methylated amorphous SiO2 (a model of SiOCH), with 2.8 Si-CH3 and 1.4 OH per nm², bis(ethylcyclopentadienyl)ruthenium adsorbed on a full inhibitor layer of butylphosphonic acid (bound by BuPO3H2 + OH* → PC4H10O3* + H2O; 0.7 per nm²), 1.45 nm² cell, gas at 10 Pa | transition-state theory on optB88-vdW//r2SCAN+rVV10 (remark: not checked against measurements; one patch of a glass that a learned potential made; the slab may have a lower form; with estimated vibrations) | log10 θ_mol,eq (fractional, non-reactive) at 250 °C -4.0